- Pb₂MgSbBi (Cmc2₁): GAM (remark: doubtful: it relaxed to a cell whose proportions differ from the given one's by over 8%; without LO-TO splitting) top optical phonon 201 cm⁻¹
- Ag3Cu5 (P2/m): EAM (force field) volume 14.3 Å³ per atom
- InAlSb₂ (P3m1): LDA energy of formation -0.13 eV per atom
- chalcopyrite AgAlSe2 (I-42d), +0.5% biaxial strain in the (001) plane: SevenNet-l3i5 (machine-learned potential) energy relative to the unstrained cell 0.185 meV/atom, mean in-plane stress, positive in tension 0.234 GPa
- rhombohedral arsenic, ε_biax = +1.2% in the (0001) plane: PBEsol+D3(BJ) energy relative to the unstrained cell 3.074 meV/atom, mean in-plane stress, positive in tension 2.108 GPa
- Mg₂Hg₃S₂Te₃ (Imm2), pressurized to 6 GPa: GGA-PBEsol density of states within about 0.2 eV of the Fermi level 0.306 states/eV per atom
- TlAs₂ (P6/mmm): r²SCAN density of states within about 0.2 eV of the Fermi level 0.430 states/eV per atom, mean Fermi velocity 10.12 10⁵ m/s
- β-indium monoselenide, +2% strain applied along the [0001] axis: r²SCAN+D3(BJ) energy relative to the unstrained cell 1.012 meV/atom, uniaxial stress, positive in tension 0.514 GPa
- FeCo2Ni (I4/mmm), on the lattice of FePt2Ni: r²SCAN net moment 1.91 μB per atom
- URu2Si2 (I4/mmm): HISS (remark: not the ground state) calculated band gap 0.00 eV [experiment: band gap = 0 eV (a metal, no gap)]
- CuAgSiSSe₂ (P2₁): GGA-PBEsol energy of formation -0.30 eV per atom
- VNi4S4 (I-42m): PET-OMat-S (machine-learned potential) bulk modulus 112 GPa
- n-butane (C₄H₁₀), -3.6% equibiaxial strain in (001), other strain components zero: HSE06+D3 mean distance to the nearest neighbour 1.092 Å, shortest distance from C to its first shell of neighbours 1.090 Å, longest distance from C to its first shell of neighbours 1.096 Å
- Sc₂MnC₂ (C2/m): AM05 (remark: doubtful: it includes the strain energy of another functional's geometry) energy of formation -0.46 eV per atom
- Sr₂CrTaO₆ (P4/mcc): r²SCAN (remark: not the ground state) net moment 0.30 μB per atom
- MgTi₃Cu₄ (R3̄m): AM05 density of states within about 0.2 eV of the Fermi level 1.006 states/eV per atom, spin polarisation near the Fermi level -0.14 %, largest spin moment on one atom 0.588 μB
- Sr₂CaGa₂P₄ (P1), +1.5% strain applied along the [100] axis: r²SCAN0 calculated band gap 2.66 eV
- In₃PbBi (P2₁/m): mBEEF (remark: doubtful) density of states within about 0.2 eV of the Fermi level 0.368 states/eV per atom
- Cu₂NiSn (P4/mmm), -3% strain applied along the [110] axis: rMS-RPBEl (remark: doubtful) energy relative to the unstrained cell 8.483 meV/atom
- AlGaP2Te4Se4 (P1), +1% uniaxial strain along [100]: MACE-MPA-0 (machine-learned potential) volume 31.6 Å³ per atom
- CsNa₂Sb (R3̄m): HSE calculated band gap 0.85 eV
- Nb₂Ti₃N₅ (P6̄m2): PET-OMat-S (machine-learned potential) (remark: without LO-TO splitting) top optical phonon 609 cm⁻¹
- Co₃NP (Cmcm): GGA-PBEsol bulk modulus 279 GPa
- Ti₄FeAu₃ (P4/mmm), ε_biax = +0.75% in the (110) plane: SevenNet-0 (machine-learned potential) volume 16.1 Å³ per atom